Calculations on TiNbPd₁₄ (Cmmm) with r2SCAN yield a mean interatomic distance between niobium and its 12 nearest neighbouring atoms of 2.741 Å.